Calculated properties

[PET-OMat-S (machine-learned potential)] MgPb2Sn2Se5 in R3m: elastic constant C44 = 34.75 GPa, ν_VRH = 0.295, longitudinal wave velocity of the polycrystalline aggregate = 3.456 km s⁻¹, S-wave velocity of the polycrystalline material = 1.864 km s⁻¹, Debye temperature derived from elastic moduli = 205.7 K
[DFT-r2SCAN] chalcopyrite magnesium germanium phosphide: elastic constant C44 = 51.34 GPa, ν_VRH = 0.288, longitudinal wave velocity of the polycrystalline aggregate = 6.325 km s⁻¹, S-wave velocity of the polycrystalline material = 3.452 km s⁻¹, Debye temperature derived from elastic moduli = 409.1 K
[Stillinger-Weber (force field)] Cd3HgS2Se2 in R3m: elastic constant C44 = 29.09 GPa, ν_VRH = 0.265, longitudinal wave velocity of the polycrystalline aggregate = 4.082 km s⁻¹, S-wave velocity of the polycrystalline material = 2.308 km s⁻¹, Debye temperature derived from elastic moduli = 256.9 K
[PET-MAD-S 1.6+D3(BJ) (machine-learned potential)] As2Bi3Ga2In3 in R3m, no. 160: elastic constant C44 = 21.52 GPa, ν_VRH = 0.282, longitudinal wave velocity of the polycrystalline aggregate = 3.403 km s⁻¹, S-wave velocity of the polycrystalline material = 1.874 km s⁻¹, Debye temperature derived from elastic moduli = 197.5 K